Computed values

r²SCAN run on F impurity at an interstitial site in the Σ75 asymmetric GB of fcc Cu, θ = 52.2°, (3 -4 0)/(2 -11 10), number 1 of 62 candidate sites, most stable first, ranked by a machine-learned force field, solute areal density 1.04 nm⁻² finished: minimum F-Cu distance = 2.06 Å, Q_Bader of solute F = -0.77 e, Voronoi atomic volume at the fluorine solute = 11.9 Å³